First-principles data

[DFT-HSE06] NaRhS₂ [P3̄m1]: calculated direct gap Eg,dir = 2.314 eV
[LAK] GaAlB₂N₄ [Pm], +1.5% (010) biaxial strain: calculated direct gap Eg,dir = 4.490 eV
[DFT (LDA)] In4S4TeSe [Imm2]: ΔHf = -0.55 eV/atom
[DFT-PBEsol] CdAs₂ (cadmium diarsenide) [P3̄m1]: density of states within about 0.4 eV of the Fermi energy = 0.367 states/eV per atom
[DFT-PBEsol] InSn2Sb [R3m]: ΔHf = 0.05 eV/atom
[rev-vdW-DF2] W₂HfMoS₈ [P3m1] (remark: doubtful: it includes the strain energy of another functional's geometry): ΔHf = -1.06 eV/atom
[DFT (LDA)] RbHg2InSe4 [I222]: calculated band gap = 0.95 eV
[PET-OMat-S (machine-learned potential)] HfCu₄Al₃ [P4/mmm]: B0 = 125 GPa